DFT results

amorphous phase of Si4O5N2, reaction Si-O + HBr → Si-Br + H-O of one molecule with one Si-O bond, at one 1.64 Å bond picked for a low transition state and for a low product, with the attacked Si bonded to 3 O and 1 N, and the leaving O to 2 Si at an angle of 94° to the bond, in the product; r2SCAN+rVV10 (remark: a learned potential made the glass); distance of the departing oxygen atom from the attacked silicon atom: 2.53 Å; Si(attacked)–Br(molecule) distance: 2.27 Å; distance between the attacking molecule's bromine and the transferring hydrogen: 2.89 Å; distance d(O–H) between the leaving and transferred atoms: 0.97 Å
amorphous SiOₓ with x = 1.5 (modelled as Si44O66), reaction Si-O + NH3 → Si-NH2 + H-O of one molecule with one Si-O bond, at one 1.63 Å bond picked for a low product, with the attacked Si bonded to 4 O, and the leaving O to 2 Si at an angle of 153° to the bond, in the product; r2SCAN+rVV10 (remark: the glass is a bond-switching model); distance of the departing oxygen atom from the attacked silicon atom: 2.69 Å; Si(attacked)–N(molecule) distance: 1.71 Å; distance between the attacking molecule's nitrogen and the transferring hydrogen: 3.49 Å; distance d(O–H) between the leaving and transferred atoms: 0.98 Å